Simulation summary

5-layer stack of WSe2 in AbA BcB CaC AbA CaC stacking, anion positions in capital letters, lowest atomic plane first
functional: r2SCAN+rVV10
van der Waals gap between the facing atomic planes of layers 1 and 2 from the bottom: 3.277 Å
van der Waals gap between the facing atomic planes of layers 2 and 3 from the bottom: 3.270 Å
van der Waals gap between the facing atomic planes of layers 3 and 4 from the bottom: 3.270 Å
van der Waals gap between the facing atomic planes of layers 4 and 5 from the bottom: 3.278 Å